First-principles data

Q: What does rev-vdW-DF2//r2SCAN+rVV10 give for the reaction Ir(acac)3 → Ir(acac)2* + acac* (Ir(acac)3 = tris(acetylacetonato)iridium) on clean Ru(0001) (1.57 nm² cell) (remark: not checked against measurements)?
A: The energy of the adsorbed products relative to the separated reactants, with surface annealing is -3.42 eV.

Q: What does transition-state theory on optB88-vdW//r2SCAN+rVV10 give for the reaction [C2H2N3]* + Ru(EtCp)2 → EtCp* + [C2H2N3]Ru(EtCp)* (Ru(EtCp)2 = bis(ethylcyclopentadienyl)ruthenium) at a full inhibitor layer of 1,2,4-triazole (bound by triazole → C2H2N3* + ½ H2; 5.4 per nm²) on bare Cu(111) (1.48 nm² cell, gas at 10 Pa) (remark: not checked against measurements; from a constrained structure, not a true saddle; its electronic state is in doubt; the final products' energy is unknown; with estimated vibrations)?
A: The log10 of the net turnover frequency in s⁻¹ at 150 °C, neglecting competing reactions is -36.1, the log10 of the net turnover frequency in s⁻¹ at 250 °C, neglecting competing reactions is -29.3 and the log10 of the net turnover frequency in s⁻¹ at 350 °C, neglecting competing reactions is -24.7.

Task: estimate the transition-state theory on optB88-vdW//r2SCAN+rVV10 result for H2 adsorbed on a full inhibitor layer of diethyl sulfide (bound by Et2S → C2H5S* + C2H5*; 2.2 per nm²) on bare TiN(100) slab (1.78 nm² cell, gas at 10 Pa) (remark: r2SCAN+rVV10 missed its lab check on layers' densities and losses).
Answer: log10 of the equilibrium fractional coverage of the molecular (non-dissociated) precursor state at 250 °C, ignoring its reactions -9.8

Task: estimate the r2SCAN+rVV10 result for the reaction MoO2Br2 → MoO2Br* + Br* at a full inhibitor layer of (dimethylamino)trimethylsilane (bound by SiMe3(NMe2) → SiC5H14N* + ½ H2; 2.0 per nm²) on clean W(110) (1.48 nm² cell) (remark: not checked against measurements; a higher saddle may lie on the way).
Answer: saddle-point energy relative to the isolated reactants -4.30 eV, surface reaction barrier starting from the adsorbed state 0.37 eV and TS energy on the inhibited surface relative to that on the uninhibited surface, each at its best site 1.26 eV

Q: What does r2SCAN+rVV10 give for the reaction O-H* + HfCp(OMe)3 → O-Hf(C5H5)(OMe)2* + MeOH (HfCp(OMe)3 = (cyclopentadienyl)trimethoxohafnium) at a full inhibitor layer of butanethiol (bound by BuSH + OH* → C4H9S* + H2O; 3.3 per nm²) on amorphous HfO2 with 6.7 OH per nm² (1.19 nm² cell) (remark: a surface atom is drawn up, over an unknown barrier; an unconfirmed saddle; one patch of a glass that a learned potential made)?
A: The transition-state Bader charge of the reacting H atom is 0.62 e and the transition-state Bader charge of the reacting Hf atom is 2.55 e.

Task: estimate the optB88-vdW//r2SCAN+rVV10 result for the reaction O-[C8H11O2Si]* + MoCl5 → O-MoCl4* + [C8H11O2Si]Cl at a full inhibitor layer of trimethoxy(phenyl)silane (bound by SiPh(OMe)3 + H* → SiC8H11O2* + CH4O; 1.8 per nm²), less one molecule per cell, on a-Al2O3 with a surface OH coverage of 7.2 per nm² (1.11 nm² cell) (remark: not checked against measurements; one patch of a glass that a learned potential made; the slab has a lower form).
Answer: ΔE_r for forming the adsorbed products from the non-interacting reactants -2.25 eV and net reaction energy with reactants and products at infinite separation -0.18 eV

Task: estimate the transition-state theory on ωB97M-V//r2SCAN+rVV10 result for the reaction Co(C5H5)* + H2 → CoH(C5H5)* + H* (with that H on an atom that held the fragment) on methylated amorphous SiO2 (a model of SiOCH), with 2.8 Si-CH3 and 1.4 OH per nm², carrying the product of O-H* + CoCp2 → O-Co(C5H5)* + CpH (1.45 nm² cell, gas at 10 Pa) (remark: not checked against measurements; a spin crossing wasn't calculated; one patch of a glass that a learned potential made; the precursor's own reaction is doubtful; the product can fall back, so it assumes a further step that takes 1 s; the slab may have a lower form; with estimated vibrations).
Answer: log10 of the net turnover frequency in s⁻¹ at 150 °C, neglecting competing reactions -19.4, log10 of the net turnover frequency in s⁻¹ at 250 °C, neglecting competing reactions -18.0, log10 of the net turnover frequency in s⁻¹ at 350 °C, neglecting competing reactions -17.0 and log10 of the net turnover frequency in s⁻¹ at 450 °C, neglecting competing reactions -16.3

Task: estimate the transition-state theory on rev-vdW-DF2//r2SCAN+rVV10 result for the reaction MoO2Br2 → MoOBr2* + O* at a full inhibitor layer of butanethiol (bound by BuSH → C4H9S* + ½ H2; 5.9 per nm²) on bare Mo(110) (1.54 nm² cell, gas at 10 Pa) (remark: not checked against measurements; from a constrained structure, not a true saddle; the adsorbed precursor is ionized, so this holds only at about one per cell; the inhibitors move aside, over an unknown barrier; the top may be a constrained point on the way into the layer; with estimated vibrations).
Answer: log10 of the rate constant from the adsorbed state in s⁻¹ at 400 °C -6.3

Task: estimate the transition-state theory on optB88-vdW//r2SCAN+rVV10 result for H2 adsorbed on a full inhibitor layer of acetylacetone (enol) (bound by Hacac + OH* → C5H7O2* + H2O; 2.5 per nm²) on disordered RuO2 layer on Ru(0001), with 3.8 OH per nm² (a model of ruthenium's native oxide) (1.57 nm² cell) (remark: r2SCAN+rVV10 missed its lab check on layers' densities and losses; its electronic state is in doubt; may be too slow, as its settled product isn't used; one patch of a glass that a learned potential made).
Answer: E_a(molecular desorption, 250 °C) in the Arrhenius rate law 0.05 eV, log10 of the molecular desorption rate constant in s⁻¹ at 150 °C 12.3, log10 of the molecular desorption rate constant in s⁻¹ at 250 °C 12.4, log10 of the molecular desorption rate constant in s⁻¹ at 350 °C 12.5 and log10 of the molecular desorption rate constant in s⁻¹ at 450 °C 12.5

Task: estimate the r2SCAN+rVV10 result for H2 adsorbed on Si(100)-(2×1), with one H on each dimer atom, carrying the product of Mo(PhEt)2 → Mo(PhEt)* + PhEt (with further changes of bonds) (1.18 nm² cell) (remark: the precursor's own reaction is doubtful).
Answer: adsorption-induced dipole moment per cell, positive if its positive end points away from the surface 0.00 e Å, zero-point vibrational energy correction to E_ads 0.06 eV and entropy change on adsorption (harmonic approximation, 250 °C, 1 bar) -81 J/(mol K)